Simulation summary

4H-SiC [P63mc], Fe on Si's site, 4H polytype, charge +2, spin 1, on the hexagonal site of Si, about C3v symmetry, nucleus: C with 1 Fe at 1.91 Å and 3 Si at 1.92 to 1.93 Å, 1.91 Å from the atom with the most spin, mean of 3 alike | r2SCAN on HSE06 geometries (remark: may be spin-contaminated) | Voronoi spin population of the atom -0.067 electrons
diamond cubic elemental silicon, zinc–tin complex (Zn_{Si}–Sn_{Si}), charge -1, spin 1/2, about C3v symmetry, nucleus: Sn with 3 Si at 2.53 to 2.54 Å and 1 Zn at 2.66 Å, part of the defect and with the most spin | HSE06 | Voronoi spin population of the atom 0.306 electrons | l = 0 projected spin population in the atom's PAW sphere 0.037 electrons | p-orbital spin population in the atom's PAW sphere 0.187 electrons | d-orbital spin population in the atom's PAW sphere 0.001 electrons
zincblende Si0.5Ge0.5 [F-43m], substitutional nitrogen impurity at the silicon site (N_{Si}), an ordered alloy, charge 0, spin 1/2, about Td symmetry, nucleus: Si with 4 Ge at 2.39 to 2.44 Å, 2.44 Å from the atom with the most spin, mean of 12 alike | HSE06 | Voronoi spin population of the atom 0.016 electrons | l = 0 projected spin population in the atom's PAW sphere 0.001 electrons | p-orbital spin population in the atom's PAW sphere 0.001 electrons | d-orbital spin population in the atom's PAW sphere 0.001 electrons
m-hafnium(IV) oxide, substitutional gold impurity at the hafnium site (Au_{Hf}), charge 0, spin 1/2, about C1 symmetry, nucleus: Hf with 7 O at 2.04 to 2.25 Å, 3.49 Å from the atom with the most spin | HSE06 (remark: this charge is never the stable one) | Voronoi spin population of the atom -0.001 electrons | d-orbital spin population in the atom's PAW sphere -0.001 electrons